Calculations on BiCaNa [No. 189] with r2SCAN + SOC yield a valence spin splitting of 0.00 meV and a conduction spin splitting of 0.00 meV.
Calculations on MnMo4 [No. 87] with DFT-r2SCAN yield a largest spin moment within a sphere of 3.38 μB.
With r2SCAN+rVV10, we obtain for GeOSr3 [No. 74] a distance to the next valence band of 0.00 eV.
Calculations on MoRh2Ir [Amm2] with DFT-r2SCAN yield an absorption of a small sphere in water (400 to 700 nm) of 5.4 μm²/μm³ and an absorption of a small sphere in water (700 to 1350 nm) of 2.7 μm²/μm³.
Calculations on AuIr2La6Te3 [No. 12] with r2SCAN+rVV10 yield a mean Bader charge (La) of 1.53 e, a mean Bader charge (Ir) of -1.96 e, a mean Bader charge (Au) of -1.40 e and a mean Bader charge (Te) of -1.28 e.
With r2SCAN+U+rVV10, we obtain for high-temperature monoclinic CrI3 a volume of 34.5 Å³/atom.
Calculations on ClPaS2 [No. 63] with r2SCAN+rVV10 yield an energy above hull of 8 meV/atom, a cohesive energy of 5.46 eV/atom, a density of 5.99 g/cm³ and a formation energy with spin-orbit coupling of -1.897 eV/atom.
Calculations on Cl2NNi [No. 12] with r2SCAN+U+rVV10 yield a volume of 22.8 Å³/atom.